Calculated properties

crystal & symmetry & method & remark & energy of mixing ΔE$_{mix}$ (reference states: Ba$_2$ScTaO$_6$ and Ca$_2$ScTaO$_6$, both in space group Fm$\bar{3}$m) [meV/atom] \\
\hline
TaScCaBaO$_6$ & F$\bar{4}$3m & LDA (VWN) & doubtful: it includes the strain energy of another functional's geometry & 9.895 \\